First-principles data

At the transition-state theory on r2SCAN+rVV10 level, the reaction O-H* + Si(nPr)Cl3 → O-Si(nPr)Cl2* + HCl (Si(nPr)Cl3 = trichloro(propyl)silane) on amorphous HfO<sub>2</sub> with 6.7×10¹⁴ OH/cm² (1.19 nm² cell, gas at 10 Pa) (remark: not checked against measurements; one patch of a glass that a learned potential made; other bonds change too) shows an E<sub>A</sub> (Arrhenius) for volatile product desorption at 250 °C of 0.23 eV, a log₁₀ of the Arrhenius prefactor for desorption of the gaseous reaction product, in s⁻¹, at 250 °C of 15.0 and a log10 k in s⁻¹ for the product desorption step at 250 °C of 12.8.
According to r2SCAN+rVV10, the reaction Ru(EtCp)2 → RuC14H17* + H* (Ru(EtCp)2 = bis(ethylcyclopentadienyl)ruthenium) at a full inhibitor layer of aniline (bound by aniline → C6H6N* + H*; 1.4 per nm²), less one molecule per cell, on dehydrated amorphous SiO<sub>2</sub> with 1.4 free OH groups per nm² and strained, exposed Si atoms (1.45 nm² cell) (remark: not checked against measurements; one patch of a glass that a learned potential made; the slab has a lower form) has a reaction energy to the adsorbed products, relative to the separated reactants of -2.12 eV.
According to transition-state theory on r2SCAN+rVV10, Mo(CO)6 adsorbed on a full inhibitor layer of pyridine (bound by pyridine → C5H4N* + ½ H2; 4.5 per nm²), less one molecule per cell, on TiN (100), bare (1.78 nm² cell) (remark: not checked against measurements; its electronic state is in doubt; with estimated vibrations) has an Arrhenius desorption activation energy of the intact molecule at 250 °C of 0.40 eV, a log10 of the attempt frequency for molecular desorption in s⁻¹ at 250 °C of 16.4, a log10 of the molecular desorption rate constant in s⁻¹ at 150 °C of 11.6 and a log10 of the molecular desorption rate constant in s⁻¹ at 250 °C of 12.5.